Q: What does r2SCAN give for monoclinic NaZnBO3 (C2/c)?
A: The ρ is 4.060 g/cm³, the average nearest-neighbor distance ⟨d_NN⟩ is 1.681 Å, the unit-cell parameter a is 5.021 Å, the b-axis lattice constant is 8.818 Å, the cell length c is 5.581 Å and the β (conventional cell) is 103.0 °.

Task: estimate the PBE result for tetragonal AgLuO2 (I41/amd).
Answer: ρ 9.236 g/cm³, average nearest-neighbor distance ⟨d_NN⟩ 2.271 Å, unit-cell parameter a 4.536 Å, cell length c 11.00 Å and mean distance between the lutetium site and the 6 closest atoms 2.299 Å

Q: What does LDA give for tetragonal CaMnSO2 (P4/mmm)?
A: The ρ is 4.155 g/cm³, the average nearest-neighbor distance ⟨d_NN⟩ is 2.098 Å, the unit-cell parameter a is 3.704 Å, the cell length c is 4.634 Å and the mean distance between the calcium site and the 12 closest atoms is 2.850 Å.

Task: estimate the PBE result for tetragonal Co3Ag (I4/mmm) (magnetic moments reversed on every other (100) plane).
Answer: ρ 9.177 g/cm³ and average nearest-neighbor distance ⟨d_NN⟩ 2.411 Å

Q: What does r2SCAN give for vacancy-ordered double perovskite rubidium hexabromostannate(IV)?
A: The ρ is 4.109 g/cm³, the average nearest-neighbor distance ⟨d_NN⟩ is 2.884 Å, the unit-cell parameter a is 10.75 Å and the mean distance between the rubidium site and the 12 closest atoms is 3.802 Å.
As measured, Rb2SnBr6 (Fm-3m) has a = 10.6 Å (J1_1 (K2PtCl6 type), diffraction).

Task: estimate the PBE result for B-α caesium tin iodide.
Answer: ρ 4.192 g/cm³, average nearest-neighbor distance ⟨d_NN⟩ 3.413 Å, unit-cell parameter a 6.304 Å and mean distance between the tin site and the 6 closest atoms 3.152 Å
In the lab, it shows a = 6.219 Å (α, cubic perovskite, high-temperature phase, stable above 426 K).

Task: estimate the PBEsol result for cubic La2TiCoS6 (Fm-3m).
Answer: ρ 5.080 g/cm³, average nearest-neighbor distance ⟨d_NN⟩ 2.426 Å, unit-cell parameter a 9.103 Å and mean distance between the cobalt site and the 6 closest atoms 2.211 Å

Task: estimate the rev-vdW-DF2 result for rhombohedral MnSiCl6 (R3).
Answer: ρ 2.699 g/cm³, average nearest-neighbor distance ⟨d_NN⟩ 2.270 Å, unit-cell parameter a 6.093 Å, cell length c 16.98 Å and mean distance between the silicon site and the 6 closest atoms 2.237 Å

Task: estimate the PBE result for hexagonal Ti3GeS4O (P-6m2).
Answer: ρ 3.726 g/cm³, average nearest-neighbor distance ⟨d_NN⟩ 2.287 Å, unit-cell parameter a 7.196 Å, cell length c 3.582 Å and mean distance between the titanium site and the 5 closest atoms 2.491 Å

Task: estimate the PBEsol result for InGaAlP3 (P3m1).
Answer: ρ 3.845 g/cm³, average nearest-neighbor distance ⟨d_NN⟩ 2.384 Å, unit-cell parameter a 3.956 Å, cell length c 9.703 Å and mean distance between the phosphorus site and the 4 closest atoms 2.425 Å

Q: What does PBEsol give for TaSiC2 (P3m1) (P3m1 order with 25% unlike pairs)?
A: The ρ is 7.967 g/cm³, the average nearest-neighbor distance ⟨d_NN⟩ is 1.961 Å, the unit-cell parameter a is 3.204 Å and the cell length c is 21.85 Å.

Task: estimate the rev-vdW-DF2 result for monoclinic PbWSe4 (P2/m).
Answer: ρ 7.957 g/cm³, average nearest-neighbor distance ⟨d_NN⟩ 2.597 Å, unit-cell parameter a 5.724 Å, b-axis lattice constant 3.536 Å, cell length c 7.323 Å and β (conventional cell) 95.56 °

Q: What does PBEsol give for D022 TaNi3?
A: The ρ is 12.46 g/cm³, the average nearest-neighbor distance ⟨d_NN⟩ is 2.537 Å, the unit-cell parameter a is 3.588 Å, the cell length c is 7.394 Å and the mean distance between the nickel site and the 12 closest atoms is 2.563 Å.
Experimentally, it has a = 3.627, c = 7.455 Å (D022).

Task: estimate the PBE result for cubic Cr6AlSi (Pm-3).
Answer: ρ 6.467 g/cm³, average nearest-neighbor distance ⟨d_NN⟩ 2.311 Å, unit-cell parameter a 4.551 Å and mean distance between the chromium site and the 14 closest atoms 2.644 Å

Q: What does PBE give for orthorhombic InAuS (Cmme)?
A: The ρ is 6.063 g/cm³, the average nearest-neighbor distance ⟨d_NN⟩ is 2.505 Å and the b-axis lattice constant is 10.43 Å.

Task: estimate the PBEsol result for PtSi (Pm-3m).
Answer: ρ 13.12 g/cm³, average nearest-neighbor distance ⟨d_NN⟩ 2.638 Å, unit-cell parameter a 3.046 Å and closest interatomic contact involving platinum 2.638 Å
Experiment gives PtSi (MnP type, Pnma) a density of 12.4 g/cm³.